[PBEsol on HSE06 geometries] rutile (TiO2), substitutional magnesium impurity at the titanium site (MgTi), charge -1, spin 1/2, about Cs symmetry, nucleus: Ti with 6 O at 1.84 to 2.08 Å, 2.08 Å from the atom with the most spin (remark: this charge is never the stable one): ⁴⁷Ti isotropic hyperfine coupling constant = 2.26 MHz, dipolar hyperfine constant T for ⁴⁷Ti (A∥ = a_iso + 2T) = -0.12 MHz, ⁴⁷Ti quadrupolar coupling constant = -20.7 MHz, integrated spin magnetization in the atom's Voronoi volume = -0.018 electrons